Calculated properties

With r²SCAN, we obtain for CaMn2P2 [P-3m1] an E_form of -0.99 eV atom⁻¹.
Calculations on RbTaN2 [P4/nmm] with r2SCAN+rVV10 yield an E_form of -1.02 eV atom⁻¹.
Calculations on Bi2PtO4 (bismuth platinum oxide) [#130] with r²SCAN yield an E_form of -1.05 eV atom⁻¹.
With r²SCAN, we obtain for AgCuO2 (silver copper oxide) [#166] an E_form of -0.51 eV atom⁻¹.
Calculations on Ta7C8 (tantalum carbide) [#225] with r²SCAN yield an E_form of -0.43 eV atom⁻¹.
Calculations on Ge8LiN10Te4Zr30 [#10] with r²SCAN yield an E_form of -1.28 eV atom⁻¹.
Calculations on Zr2Sn [P63/mmc] with r²SCAN yield an E_form of -0.53 eV atom⁻¹.
With r2SCAN+rVV10, we obtain for Ba2TaAs3 (barium tantalum arsenide) [#62] (nonmagnetic calculation) an E_form of -1.09 eV atom⁻¹.